With RPBE, we obtain for a Σ7 (321)[-111] symmetric tilt boundary in fcc Al doped substitutionally with Ga (0 K tensile test normal to the GB at fixed cross section, one Ga solute per 0.30 nm² of GB, bicrystal model with 52 sites, 4.9 Å smallest width and 14 Å GB spacing, elongation relative to the clean bicrystal, tension positive) (remark: not fully relaxed) a normal stress under 17.25% tensile strain of 4.8 GPa and a normal stress under 18% tensile strain of 4.6 GPa.
With RPBE, we obtain for A1 (fcc) Cu as an ideal crystal (uniaxial tensile strain perpendicular to (321) at 0 K, no Poisson contraction or shear, minimal cell precluding slip, positive in tension) a normal stress under 18% tensile strain of 16.0 GPa, a normal stress under 21% tensile strain of 16.5 GPa, a normal stress under 24% tensile strain of 16.8 GPa, a normal stress under 27% tensile strain of 17.0 GPa, a normal stress under 27.75% tensile strain of 17.0 GPa and a normal stress under 28.5% tensile strain of 16.9 GPa.
Calculations on a perfect crystal of hcp Ru (uniaxial tensile strain perpendicular to (10-15) at 0 K, no Poisson contraction or shear, minimal cell precluding slip, positive in tension) with r2SCAN meta-GGA yield a normal stress under 13.5% tensile strain of 40.0 GPa, a normal stress under 15% tensile strain of 37.9 GPa and a normal stress under 18% tensile strain of 34.3 GPa.
With RPBE, we obtain for the Σ3 (111)[1-10] symmetric tilt grain boundary in fluorite CoSi2 (tension ⊥ GB, T = 0 K, fixed lateral cell, 30-site bicrystal, min. width 3.8 Å, GB–GB distance 15 Å, E_cut 450 eV, ε vs. clean bicrystal length, tension > 0) (remark: a lower structure of the boundary may exist; the cell has a further fault beside this boundary) a normal stress under 0% tensile strain of -0.7 GPa, a normal stress under 3% tensile strain of 7.7 GPa, a normal stress under 6% tensile strain of 14.5 GPa, a normal stress under 9% tensile strain of 19.4 GPa, a normal stress under 12% tensile strain of 22.5 GPa and a normal stress under 15% tensile strain of 24.6 GPa.
Calculations on a defect-free single crystal of body-centered cubic Mo (uniaxial tensile strain perpendicular to (110) at 0 K, no Poisson contraction or shear, minimal cell precluding slip, positive in tension) with RPBE yield a normal stress under 18% tensile strain of 37.4 GPa, a normal stress under 21% tensile strain of 39.4 GPa, a normal stress under 24% tensile strain of 40.5 GPa, a normal stress under 27% tensile strain of 40.9 GPa, a normal stress under 27.75% tensile strain of 40.9 GPa and a normal stress under 28.5% tensile strain of 40.9 GPa.
Calculations on the (11-21)[1-100] symmetric tilt boundary in hexagonal close-packed Ti (tension ⊥ GB, T = 0 K, fixed lateral cell, 36-site bicrystal, min. width 5.1 Å, GB–GB distance 13 Å, E_cut 450 eV, ε vs. clean bicrystal length, tension > 0) with RPBE (remark: a lower structure of the boundary may exist; the cell's two boundaries interact) yield a normal stress under 0% tensile strain of -0.1 GPa, a normal stress under 3% tensile strain of 4.1 GPa, a normal stress under 6% tensile strain of 7.4 GPa, a normal stress under 9% tensile strain of 10.0 GPa, a normal stress under 12% tensile strain of 11.9 GPa and a normal stress under 15% tensile strain of 13.4 GPa.
Calculations on interstitial B at the Σ9 (221)[1-10] symmetric tilt grain boundary in CsCl-type NiAl (0 K tensile test normal to the GB at fixed cross section, one B solute per 0.25 nm² of GB, bicrystal model with 56 sites, 4.0 Å smallest width and 14 Å GB spacing, elongation relative to the clean bicrystal, tension positive) with GGA-PBEsol (remark: a lower structure of the boundary may exist; not fully relaxed; a rearranged structure's, as it has already given way in part) yield a normal stress under 30% tensile strain of 12.8 GPa.
Calculations on the Σ7 (321)[-111] symmetric tilt grain boundary in bcc W (pulled along its normal at 0 K with the lateral lattice held, 60-site bicrystal 5.5 Å across at its narrowest with boundaries 13 Å apart, 520 eV cutoff, strain counted from the clean bicrystal's length, tension positive) with r2SCAN meta-GGA (remark: not fully relaxed) yield a normal stress under 15% tensile strain of 18.8 GPa and a normal stress under 18% tensile strain of 19.2 GPa.